{"formula": "bare rutile TiO2(110)", "case": "ordered monolayer of the carboxylic acid C12H22O2 (R-COOH → RCOO* + H*, R = undec-10-enyl, H* on a surface anion), 3.49 molecules per nm², 2 per cell", "xc": "optB88-vdW on rev-vdW-DF2 geometries", "remark": "not checked against measurements; sensitive to the slab's thickness; protons moved, so the layer isn't quite the equation's product", "reaction energy per molecule (from the uncoated surface and the gas, negative if favourable) [eV]": -2.86}
{"formula": "adsorbate-free Ti(0001) surface", "case": "ordered monolayer of the carboxylic acid C7H6O2 (R-COOH → RCOO* + ½ H2, R = phenyl), 3.85 molecules per nm², 2 per cell", "xc": "r2SCAN+rVV10 on rev-vdW-DF2 geometries", "remark": "not checked against measurements; r2SCAN+rVV10's magnetism here may be an artefact; a carboxylate has bent over, and binds through its carbon too; without spin, though the layer may be magnetic", "reaction energy per molecule (from the uncoated surface and the gas, negative if favourable) [eV]": -5.61}
{"formula": "adsorbate-free Ag(111) surface", "case": "ordered monolayer of the thiol C11H25NS (R-SH → RS* + ½ H2, R = 11-aminoundecyl), 3.97 molecules per nm², 2 per cell", "xc": "BEEF-vdW on rev-vdW-DF2 geometries", "remark": "not checked against measurements; without the metal adatoms that real thiolates bind", "reaction energy per molecule (from the uncoated surface and the gas, negative if favourable) [eV]": -1.05}
{"formula": "bare (-111) surface of the monoclinic polymorph of ZrO2", "case": "ordered monolayer of the carboxylic acid C12H24O3 (R-COOH → RCOO* + H*, R = 11-hydroxyundecyl, H* on a surface anion), 2.25 molecules per nm², 1 per cell", "xc": "rev-vdW-DF2", "remark": "not checked against measurements", "reaction energy per molecule (from the uncoated surface and the gas, negative if favourable) [eV]": -3.14, "reaction energy per area (from the uncoated surface and the gas, negative if favourable) [eV/nm²]": -7.1}
{"formula": "adsorbate-free Ni(111) surface", "case": "ordered monolayer of the carboxylic acid C12H25NO2 (R-COOH → RCOO* + ½ H2, R = 11-aminoundecyl), 3.85 molecules per nm², 1 per cell", "xc": "optB88-vdW on rev-vdW-DF2 geometries", "remark": "not checked against measurements", "reaction energy per molecule (from the uncoated surface and the gas, negative if favourable) [eV]": -2.33}
{"formula": "adsorbate-free Ru(0001) surface", "case": "ordered monolayer of the alcohol C10H5F17O (R-OH → RO* + ½ H2, R = 1H,1H,2H,2H-perfluorodecyl), 2.27 molecules per nm², 1 per cell", "xc": "BEEF-vdW on rev-vdW-DF2 geometries", "remark": "not checked against measurements", "reaction energy per molecule (from the uncoated surface and the gas, negative if favourable) [eV]": -1.14, "work function of the uncoated surface [eV]": 5.23}
{"formula": "bare tetragonal SrTiO3(001), SrO-ended", "case": "ordered monolayer of the sulfonic acid C12H26O3S (R-SO3H → RSO3* + H*, R = dodecyl, H* on a surface anion), 2.2 molecules per nm², 2 per cell", "xc": "rev-vdW-DF2", "remark": "not checked against measurements", "reaction energy per molecule (from the uncoated surface and the gas, negative if favourable) [eV]": -3.73, "reaction energy per area (from the uncoated surface and the gas, negative if favourable) [eV/nm²]": -8.2}
{"formula": "bare rutile SnO2(110)", "case": "ordered monolayer of the phosphonic acid C6H6F9O3P (R-PO(OH)2 → RPO3H* + H*, R = 1H,1H,2H,2H-perfluorohexyl, H* on a surface anion), 3.11 molecules per nm², 2 per cell", "xc": "rev-vdW-DF2", "remark": "not checked against measurements; sensitive to the slab's thickness; a proton has passed between the heads, so the equation gives their average form", "reaction energy per molecule (from the uncoated surface and the gas, negative if favourable) [eV]": -3.59, "reaction energy per area (from the uncoated surface and the gas, negative if favourable) [eV/nm²]": -11.2}
{"formula": "bare La2O3(0001) in its hexagonal polymorph", "case": "ordered monolayer of the sulfonic acid C4H10O3S (R-SO3H → RSO3* + H*, R = butyl, H* on a surface anion), 4.99 molecules per nm², 2 per cell", "xc": "r2SCAN+rVV10 on rev-vdW-DF2 geometries", "remark": "not checked against measurements; includes a rearrangement of the surface", "reaction energy per molecule (from the uncoated surface and the gas, negative if favourable) [eV]": -2.62}
{"formula": "bare Ir(111)", "case": "ordered monolayer of the thiol C11H24OS (R-SH → RS* + ½ H2, R = 11-hydroxyundecyl), 3.93 molecules per nm², 1 per cell", "xc": "r2SCAN+rVV10 on rev-vdW-DF2 geometries", "remark": "not checked against measurements; a thicker slab probably binds a little more strongly", "reaction energy per molecule (from the uncoated surface and the gas, negative if favourable) [eV]": -2.90}
{"formula": "bare RuAl(110) surface", "case": "ordered monolayer of the thiol C12H23F3S (R-SH → RS* + ½ H2, R = 12,12,12-trifluorododecyl), 3.19 molecules per nm², 2 per cell", "xc": "r2SCAN+rVV10 on rev-vdW-DF2 geometries", "remark": "not checked against measurements; r2SCAN+rVV10's magnetism here may be an artefact", "reaction energy per molecule (from the uncoated surface and the gas, negative if favourable) [eV]": -3.23, "work function of the uncoated surface [eV]": 4.81}
{"formula": "hydroxylated monoclinic HfO2 (-111) carrying terminal OH at 2.3 nm⁻² and bridging OH at 2.3 nm⁻²", "case": "ordered monolayer of the aminosilane C16H37NSi (O-H* + R-SiMe2(NMe2) → O-SiMe2R* + HNMe2, R = dodecyl), 2.29 molecules per nm², 1 per cell", "xc": "optB88-vdW on rev-vdW-DF2 geometries", "remark": "not checked against measurements", "reaction energy per molecule (from the uncoated surface and the gas, negative if favourable) [eV]": -2.33}
{"formula": "bare Mo(110)", "case": "ordered monolayer of the sulfonic acid C6H6O3S (R-SO3H → RSO3* + ½ H2, R = phenyl), 3.58 molecules per nm², 1 per cell", "xc": "rev-vdW-DF2", "remark": "not checked against measurements", "reaction energy per molecule (from the uncoated surface and the gas, negative if favourable) [eV]": -2.74, "reaction energy per area (from the uncoated surface and the gas, negative if favourable) [eV/nm²]": -9.8, "work function of the uncoated surface [eV]": 4.85}
{"formula": "adsorbate-free Au(111) surface", "case": "ordered monolayer of the amine C12H27N (R-NH2 → RNH2*, R = dodecyl), 4.58 molecules per nm², 1 per cell", "xc": "BEEF-vdW on rev-vdW-DF2 geometries", "remark": "not checked against measurements; without the herringbone reconstruction", "reaction energy per molecule (from the uncoated surface and the gas, negative if favourable) [eV]": -0.95, "work function of the uncoated surface [eV]": 5.34}
{"formula": "pristine (1-102) face of the α polymorph of Al2O3", "case": "ordered monolayer of the thiol C10H5F17S (R-SH → RS* + H*, R = 1H,1H,2H,2H-perfluorodecyl, H* on a surface anion), 3.08 molecules per nm², 3 per cell", "xc": "rev-vdW-DF2", "remark": "not checked against measurements", "reaction energy per molecule (from the uncoated surface and the gas, negative if favourable) [eV]": -2.01, "reaction energy per area (from the uncoated surface and the gas, negative if favourable) [eV/nm²]": -6.2}
{"formula": "adsorbate-free Ta(110) surface", "case": "ordered monolayer of the alkyne C8H6 (R-C≡CH → RCC* + ½ H2, R = phenyl), 3.72 molecules per nm², 2 per cell", "xc": "r2SCAN+rVV10 on rev-vdW-DF2 geometries", "remark": "not checked against measurements", "reaction energy per molecule (from the uncoated surface and the gas, negative if favourable) [eV]": -4.72, "work function of the uncoated surface [eV]": 5.01}
{"formula": "bare GaN(10-10) surface", "case": "ordered monolayer of the carboxylic acid C13H23F3O2 (R-COOH → RCOO* + H*, R = 12,12,12-trifluorododecyl, H* on a surface anion), 4.06 molecules per nm², 2 per cell", "xc": "optB88-vdW on rev-vdW-DF2 geometries", "remark": "not checked against measurements", "reaction energy per molecule (from the uncoated surface and the gas, negative if favourable) [eV]": -4.59}
{"formula": "bare wurtzite ZnO(10-10)", "case": "ordered monolayer of the phosphonic acid C11H23O3P (R-PO(OH)2 → RPO3H* + H*, R = undec-10-enyl, H* on a surface anion), 3.98 molecules per nm², 2 per cell", "xc": "r2SCAN+rVV10 on rev-vdW-DF2 geometries", "remark": "not checked against measurements; a proton has passed between the heads, so the equation gives their average form", "reaction energy per molecule (from the uncoated surface and the gas, negative if favourable) [eV]": -3.92}
{"formula": "bare AlN(10-10) surface", "case": "ordered monolayer of the sulfonic acid C12H26O3S (R-SO3H → RSO3* + H*, R = dodecyl, H* on a surface anion), 4.32 molecules per nm², 2 per cell", "xc": "rev-vdW-DF2", "remark": "not checked against measurements", "reaction energy per molecule (from the uncoated surface and the gas, negative if favourable) [eV]": -5.23, "reaction energy per area (from the uncoated surface and the gas, negative if favourable) [eV/nm²]": -22.6}
{"formula": "bare Nb(110)", "case": "ordered monolayer of the carboxylic acid C13H26O2 (R-COOH → RCOO* + ½ H2, R = dodecyl), 3.72 molecules per nm², 2 per cell", "xc": "optB88-vdW on rev-vdW-DF2 geometries", "remark": "not checked against measurements; a carboxylate has bent over, and binds through its carbon too", "reaction energy per molecule (from the uncoated surface and the gas, negative if favourable) [eV]": -4.63}
{"formula": "bare WC(0001), ending in W", "case": "ordered monolayer of the carboxylic acid C7H6O2 (R-COOH → RCOO* + ½ H2, R = phenyl), 3.9 molecules per nm², 2 per cell", "xc": "rev-vdW-DF2", "remark": "not checked against measurements; a carboxylate has bent over, and binds through its carbon too; a ring has leant over, and binds through its carbons", "reaction energy per molecule (from the uncoated surface and the gas, negative if favourable) [eV]": -2.80, "reaction energy per area (from the uncoated surface and the gas, negative if favourable) [eV/nm²]": -10.9}
{"formula": "adsorbate-free Rh(111) surface", "case": "ordered monolayer of the alkyne C10H18 (R-C≡CH → RCC* + ½ H2, R = octyl), 4.02 molecules per nm², 1 per cell", "xc": "optB88-vdW on rev-vdW-DF2 geometries", "remark": "not checked against measurements", "reaction energy per molecule (from the uncoated surface and the gas, negative if favourable) [eV]": -2.74}
{"formula": "4H-SiC(0001), with one OH on each top Si atom", "case": "ordered monolayer of the aminosilane C12H29NSi (O-H* + R-SiMe2(NMe2) → O-SiMe2R* + HNMe2, R = octyl), 3.05 molecules per nm², 1 per cell", "xc": "optB88-vdW on rev-vdW-DF2 geometries", "remark": "not checked against measurements; on the hexagonally stacked one of this polytype's two terraces", "reaction energy per molecule (from the uncoated surface and the gas, negative if favourable) [eV]": -1.04}
{"formula": "bare MgO(100) surface", "case": "ordered monolayer of the carboxylic acid C5H10O2 (R-COOH → RCOO* + H*, R = butyl, H* on a surface anion), 4.55 molecules per nm², 2 per cell", "xc": "rev-vdW-DF2", "remark": "not checked against measurements", "reaction energy per molecule (from the uncoated surface and the gas, negative if favourable) [eV]": -1.72, "reaction energy per area (from the uncoated surface and the gas, negative if favourable) [eV/nm²]": -7.8}